Computed values

- Ag1 In1 Se1 Te2 Zn1 in P1: DFT (PBEsol) formation energy per atom -0.3 eV per atom
- Ba1 La1 Na1 S3 in Cmcm: HSE06 hybrid DFT frequency of the highest optical mode at Γ in the computed cell 303.3 cm-1